Computed values

GGA-PBEsol predicts that ZrGeSi4N8 (Pm) has a volume of 11.9 Å³/atom.
PBE+D3(BJ) predicts that the (11-20) surface of Cd2SSe (P3m1) (4.3 Å film) has a CBM depth below vacuum of 3.77 eV.
PBE+D3(BJ) gives a sheet of MnBi2Te4 (R-3m) (2 layers) an ionization potential of 4.56 eV.
GGA-PBEsol predicts that BiRuO₃ (R3c, no. 161) (remark: doubtful: it includes the strain energy of another functional's geometry) has a heat of formation of -0.98 eV/atom.